{"compound": "triclinic TaNbV₂O₁₀", "space_group": "P1, no. 1", "system": "Va_O⁰ center (site 1 of 10), 28-atom cell", "method": "r2SCAN meta-GGA", "total magnetization of the cell [Bohr magnetons]": 2, "largest single-site spin moment (m_max) [Bohr magnetons]": 0.803}
{"compound": "rhombohedral Rb₂ScInCl₆", "space_group": "R3̄, no. 148", "system": "Hᵢ⁰ center, 30-atom cell", "method": "r2SCAN meta-GGA", "total magnetization of the cell [Bohr magnetons]": 1}
{"compound": "trigonal Ge₆SSe₄Te", "space_group": "P3m1, no. 156", "system": "Se_Ge⁰ center (site 6 of 6), 48-atom cell", "method": "r2SCAN meta-GGA", "remark": "doubtful: the moment doesn't fit the electron count, so bands are partly filled on this k-mesh", "total magnetization of the cell [Bohr magnetons]": 1.874, "largest single-site spin moment (m_max) [Bohr magnetons]": 0.786}
{"compound": "PdFeCl4", "space_group": "I-4", "system": "Cr substituting for Fe, 1 in 4", "method": "r²SCAN+rVV10", "remark": "doubtful: the moment doesn't fit the electron count, so bands are partly filled on this k-mesh", "total magnetization of the cell [Bohr magnetons]": 14.12, "largest single-site spin moment (m_max) [Bohr magnetons]": 3.676}